Q: What does PBEsol+DMFT give for rhombohedral LaFeO$_{3}$ (R$\bar{3}$c) (-1% [11$\bar{2}$0] uniaxial strain)?
A: The largest long-lived d-shell local moment in the paramagnetic state is 4.635 μ_B and the largest instantaneous d-shell magnetic moment is 4.667 μ_B.

Task: estimate the PBEsol result for cubic Mn$_{6}$FeAlO$_{2}$ (Fm$\bar{3}$m).
Answer: magnetization M 1.86 Bohr magnetons per atom

Task: estimate the MACE-MPA-0 (machine-learned potential) result for orthorhombic LaZr$_{2}$Si (Cmcm) (remark: without LO-TO splitting).
Answer: highest optical phonon frequency at Γ 221 cm⁻¹

Q: What does PBEsol+D3(BJ) give for tetragonal Pb$_{2}$Zn$_{2}$SeTe$_{3}$ (P$\bar{4}$m2)?
A: The atomic volume is 32.1 Å^3/atom.

Task: estimate the LDA result for orthorhombic Ti$_{3}$Co$_{3}$RuAl (C222$_{1}$) (remark: doubtful: it includes the strain energy of another functional's geometry).
Answer: ΔH$_{f}$ -0.57 eV/atom

Task: estimate the PBEsol result for Sc2MnCuPb4 (Amm2).
Answer: density of states within about 0.2 eV of the Fermi energy 0.711 states/eV per atom, spin polarization near E$_{F}$ -19.65 % and maximum spin magnetic moment on a single atom 3.203 μ_B

Task: estimate the PBEsol result for hexagonal YNbCN (P$\bar{6}$m2).
Answer: density of states within about 0.2 eV of the Fermi energy 0.426 states/eV per atom

Task: estimate the rev-vdW-DF2 result for trigonal SnPt$_{2}$S$_{2}$Se$_{4}$ (P3m1) (-1.2% [1$\bar{1}$00] uniaxial strain).
Answer: density of states within about 0.2 eV of the Fermi energy 0.142 states/eV per atom, energy relative to the unstrained structure 1.016 meV per atom and uniaxial stress σ (positive in tension) -1.263 GPa